Calculated properties

Ta2W2S3Te4Se (space group P3m1) was studied in LDA (remark: doubtful: it includes the strain energy of another functional's geometry), where its formation enthalpy equals -0.49 eV per atom.
TiHf2SiO8 (space group Imm2) was studied in PBEsol (remark: doubtful), where its electron effective mass m* equals 1.34 m_0.